ωB97M-V/SMD//B3LYP-D4 with 12 explicit outer waters and a learned potential's vibrations predicts that the aqueous conversion of [Au(C2H3N3)2(H2O)2]³⁺ (square planar, singlet, ligand bound by 2 ring N, protonated at ring N ×2) to [Au(C2H3N3)(C2H4N3)(OH)(H2O)]³⁺ (square planar, singlet, ligand bound by 2 ring N, protonated at ring N ×3) (balanced by liquid water; ligand, in any protonation state: 1,2,4-triazole) (remark: not checked against measurements; unsure by about 10 kJ/mol) has a standard Gibbs energy change at 25 °C of 34.0 kJ/mol.
B3LYP-D4/C-PCM predicts that the second intermediate in the aqueous cleavage of the Si-Si bond of SiF3-SiH(SiH3)2 (a cluster model of silicon) by HF (3 further explicit waters, etchant at 1 mol/L, associative path; at this point: with the bond broken and a new group on the center) has a Si-Si distance (bond to the leaving group) of 3.769 Å.
rev-vdW-DF2 on r2SCAN+rVV10 geometries gives one Br atom on a free-standing trigonal-prismatic (1H) WS2 monolayer with one missing S in each face at the closest possible spacing (where it comes down on the surface) a net spin moment of 1 μB.
hybrid DFT (HSE06) predicts that an N-vacancy–2F complex near the interface of a SiO2 overlayer on the polar GaN faces (1.3 Å deep in GaN, interface 1, Ga-face (0001) GaN/SiO2) (remark: one site in one model; the defect moves or rebonds away from this site; includes a wider rearrangement of the stack; a lower state of another sort isn't counted; its rebonding leaves an atom further out short of a bond; not checked against measurements) has a passivation reaction energy (negative if exothermic) exchanging atoms with F2 molecules (Fermi level at mid-gap of GaN) of -6.96 eV and a passivation reaction energy (negative if exothermic) from 2 HF, releasing H2 (Fermi level at mid-gap of GaN) of -1.15 eV.
LC-ωPBE-D3(BJ)/SMD//B3LYP-D4 gives the breaking of the Y-O bond in a cluster model of Y2O3, Y(OH)F(H2O)-OY(OH)2(H2O), on reaction with F⁻ in the aqueous phase (with 3 extra explicit water molecules and 1 M etchant, route where the new group first attaches to the metal) (remark: this method missed its lab check; rough, as its top isn't a saddle; the metal has fewer neighbors than in many solids, so may react far more easily than its film; the metal may hold too few waters; ωB97M-V's barriers on metals are below measured ones; forms with a further bridge, which can be much lower, were left out) a Gibbs energy barrier at 25 °C (largest rise from the reactants or any minimum reached first) of 31.5 kJ/mol and a log10 of the Eyring rate per bond in s⁻¹ (25 °C, 1 mol/L of etchant) of 7.3.
r2SCAN+rVV10 predicts that C in an interstitial position (C_i) in Mg3CdTe4 (space group P-43m) (alloy with an ordered atomic arrangement) has a Bader charge of the C atom (defect charge +3) of -0.92 e, a Bader charge of the C atom (defect charge +2) of -1.03 e, a Bader charge of the C atom (defect charge +1) of -1.12 e, a Bader charge of the C atom (defect charge 0) of -1.34 e, a Bader charge of the C atom (defect charge -1) of -1.67 e and a Bader charge of the C atom (defect charge -2) of -1.69 e.
transition-state theory on HSE06-D3(BJ)//r2SCAN+rVV10 gives the ligand transfer F* + BCl3 → Cl* + BFCl2, which hands Cl to a top Al atom (originally bonded to 2 O and 2 F) on fluorinated (0001)-oriented alpha-phase Al2O3, fluorine areal density 10.2×10¹⁴ cm⁻² (lateral cell area of 1.37 nm²) (remark: r2SCAN+rVV10 missed its lab check on barriers; a lower path may exist; the starting site has a lower form) a log10 of the rate of crossing the barrier in s⁻¹ (from the gas at 1 Torr, per free site, 250 °C) of 4.6, a log10 of the rate of crossing the barrier in s⁻¹ (from the gas at 1 Torr, per free site, 350 °C) of 4.1, a log10 of the rate constant of crossing the barrier in s⁻¹ (from the adsorbed state, 150 °C) of 11.9 and a log10 of the rate constant of crossing the barrier in s⁻¹ (from the adsorbed state, 250 °C) of 12.1.
r2SCAN on r2SCAN+rVV10 geometries predicts that the reaction Ge-Ge + HCl → Ge-Cl + H-Ge of one molecule with one Ge-Ge bond in GeSe (amorphous) (single Ge–Ge bond (2.58 Å) chosen for a low TS energy, attacked Ge with 3 Se and 1 Ge neighbours, leaving Ge with 1 Se and 2 Ge neighbours at angles of 93° and 97° to the bond) (remark: the same calculation in r2SCAN+rVV10 missed its lab check on reaction energies; a learned potential made the glass; the attacked bond doesn't fully break) has a reaction energy (from the free gas and the empty glass, negative if favourable) of 0.51 eV.
r2SCAN+rVV10 gives interstitial H near the interface of amorphous Al2O3 on monolayer WSe2 (0.4 Å into the monolayer WSe2 from interface 2, bonded to 1 O at charge +1, bonded to 1 Al at charge -1) (remark: one site in one model; includes a wider rearrangement of the stack; not converged with the cell's size; its depth differs with its charge; the same calculation in HSE06 missed its lab check) an effective correlation energy U (charge 0) of -1.94 eV.
PBEsol on HSE06 geometries predicts that F on O's site next to Sc on Hf's site in HfO2 (space group Pca21) (charge -1, spin 1/2, on the O site with 3 Hf at a mean 2.10 Å, about C1 symmetry, nucleus: Hf with 7 O at 2.06 to 2.25 Å, 3.44 Å from the atom with the most spin) (remark: this charge is never the stable one; the electron may be partly the host's own) has a net spin on the atom (in its Voronoi cell) of 0.071 electrons.
PW6B95-D3(BJ)//ωB97X-D3(BJ) gives the reactant-side complex (gas-phase ligand exchange, SiH3I + AlH3 → SiH4 + AlH2I) (singlet state) (remark: not checked against measurements) an enthalpy at 298 K relative to the separated reactants of -37.3 kJ/mol.
PBEsol on HSE06 geometries gives the As–Ca complex (As_N–Ca_Ga) in wurtzite GaN (charge +2, spin 1/2, about C1 symmetry, nucleus: Ga with 3 N at 1.88 to 1.89 Å, 2.79 Å from the atom with the most spin) (remark: the isotropic part lacks core polarization) an isotropic ⁶⁹Ga hyperfine coupling a of 8.90 MHz and an axial ⁶⁹Ga hyperfine coupling b (A∥ = a + 2b) of 6.45 MHz.